Q: What does DFT (PBEsol) give for Ni3GeSi2 (0 0 1) [P21/m, no. 11] (7.9 Å thick film)?
A: The mean density of states in a window of roughly ±0.2 eV centred on EF is 0.473 states/eV per atom.

Q: What does hybrid DFT (HSE06) give for AlGaAu2Ca (1 0 0) [I-4m2, no. 119] (8.3 Å thick film)?
A: The mean density of states in a window of roughly ±0.2 eV centred on EF is 0.454 states/eV per atom.

Q: What does HSE12s give for Sn3Rh2 [P63/mmc, no. 194]?
A: The mean density of states in a window of roughly ±0.2 eV centred on EF is 0.305 states/eV per atom.

Q: What does r²SCAN+SOC give for SnCu3 (11-20) [P63/mmc, no. 194] (8.2 Å thick film)?
A: The mean density of states in a window of roughly ±0.2 eV centred on EF is 0.397 states/eV per atom.

Task: estimate the HISS result for the (001) surface of Hf4ZrC5 [I4/m] (9.2 Å film).
Answer: mean density of states in a window of roughly ±0.2 eV centred on EF 0.068 states/eV per atom

Task: estimate the r²SCAN+SOC result for orthorhombic SnPd.
Answer: mean density of states in a window of roughly ±0.2 eV centred on EF 0.232 states/eV per atom

Task: estimate the hybrid DFT (HSE06) result for the (100) surface of SrPdSb [I41md] (9.0 Å film).
Answer: mean density of states in a window of roughly ±0.2 eV centred on EF 0.550 states/eV per atom

Task: estimate the DFT (r2SCAN) result for Ni5Ir [C2/m, no. 12].
Answer: mean density of states in a window of roughly ±0.2 eV centred on EF 1.112 states/eV per atom, spin polarization near the Fermi level -69.11 % and maximum atom-resolved spin moment 0.876 Bohr magnetons

Q: What does DFT (PBEsol) give for Al5Fe (0 0 1) [Pmma, no. 51] (20.8 Å thick film)?
A: The mean density of states in a window of roughly ±0.2 eV centred on EF is 0.451 states/eV per atom.

Q: What does HISS give for Al5Ti4 (1 1 0) [I4/mmm, no. 139] (12.2 Å thick film)?
A: The mean density of states in a window of roughly ±0.2 eV centred on EF is 0.525 states/eV per atom.

Q: What does DFT (PBEsol) give for ZnAuMgBa [R3m, no. 160]?
A: The mean density of states in a window of roughly ±0.2 eV centred on EF is 0.511 states/eV per atom, the average electron speed at the Fermi level is 6.024 10⁵ m/s, the Hill-averaged shear modulus GH is 16.39 GPa, the Hill-averaged Young's modulus is 43.33 GPa, the elastic constant C11 is 85.55 GPa and the elastic constant C12 is 40.45 GPa.

Q: What does DFT (PBEsol) give for CrCuBaAs2 (1 0 0) [I-4m2, no. 119] (4.1 Å thick film)?
A: The mean density of states in a window of roughly ±0.2 eV centred on EF is 0.350 states/eV per atom, the spin polarization near the Fermi level is 100 % and the maximum atom-resolved spin moment is 2.937 Bohr magnetons.

Task: estimate the r²SCAN+SOC result for the (001) surface of Ir2Ni [Pnma] (3.9 Å film).
Answer: mean density of states in a window of roughly ±0.2 eV centred on EF 0.993 states/eV per atom, maximum atom-resolved spin moment 0.922 Bohr magnetons and maximum absolute local orbital moment 0.056 Bohr magnetons

Q: What does DFT (r2SCAN) give for face-centered cubic nickel (0 0 1) (12.1 Å thick film)?
A: The mean density of states in a window of roughly ±0.2 eV centred on EF is 1.264 states/eV per atom, the spin polarization near the Fermi level is -78.26 % and the maximum atom-resolved spin moment is 0.802 Bohr magnetons.

Task: estimate the DFT (r2SCAN) result for Au2Tm (0 0 1) [I4/mmm, no. 139] (9.0 Å thick film).
Answer: mean density of states in a window of roughly ±0.2 eV centred on EF 1.292 states/eV per atom, spin polarization near the Fermi level -66.53 % and maximum atom-resolved spin moment 1.479 Bohr magnetons

Q: What does DFT (r2SCAN) give for Al4InIr5 [P4/mmm, no. 123]?
A: The mean density of states in a window of roughly ±0.2 eV centred on EF is 0.232 states/eV per atom.

Q: What does LDA+SOC give for a 2D form of VSe2 (vanadium(IV) selenide) [R3m, no. 160] (number of layers: 2)?
A: The mean density of states in a window of roughly ±0.2 eV centred on EF is 0.610 states/eV per atom, the maximum atom-resolved spin moment is 0.758 Bohr magnetons and the maximum absolute local orbital moment is 0.013 Bohr magnetons.

Q: What does hybrid DFT (HSE06) give for Ga2In3Mg4 (1 1 0) [C2/m, no. 12] (8.0 Å thick film) (remark: doubtful: the cells may differ in a second way, such as a distortion that only some of them made, so their differences needn't come from the stated change)?
A: The mean density of states in a window of roughly ±0.2 eV centred on EF is 0.268 states/eV per atom.

Task: estimate the DFT (PBEsol) result for ZnPd4Ti4 (0 0 1) [I4/mmm, no. 139] (3.8 Å thick film).
Answer: mean density of states in a window of roughly ±0.2 eV centred on EF 1.367 states/eV per atom

Task: estimate the hybrid DFT (HSE06) result for fluorite protactinium(IV) oxide (1 1 1) (12.5 Å thick film).
Answer: mean density of states in a window of roughly ±0.2 eV centred on EF 0.565 states/eV per atom

Q: What does DFT (PBEsol) give for a film, in (001) orientation, of Sn2CuSr (ca. 9 Å thick)?
A: The mean density of states in a window of roughly ±0.2 eV centred on EF is 0.493 states/eV per atom.

Task: estimate the r²SCAN+rVV10 result for a (1 0 0) slab of rammelsbergite (nickel diarsenide) (9.5 Å thick film).
Answer: mean density of states in a window of roughly ±0.2 eV centred on EF 0.289 states/eV per atom

Q: What does vdW-DF2 give for the (10-10) surface of SrAu6Si [R-3m] (7.7 Å film)?
A: The mean density of states in a window of roughly ±0.2 eV centred on EF is 0.292 states/eV per atom.

Q: What does DFT (PBEsol) give for Au2GeBi2 (0 1 0) [P-1, no. 2] (18.0 Å thick film)?
A: The mean density of states in a window of roughly ±0.2 eV centred on EF is 0.423 states/eV per atom.